Calculated properties

Crystal  Space group  Functional  E_form [eV atom⁻¹]
Ta2HfNbC2  P-1, triclinic  vdW-DF2  -0.57
Cu2CaGeTe4  I-42m, tetragonal  DFT-LDA  -0.35
ScIrFeGa  F-43m, cubic  HSE06 hybrid DFT  -0.42
lead disulfide  I4/mcm, tetragonal  r2SCAN+SOC  -0.35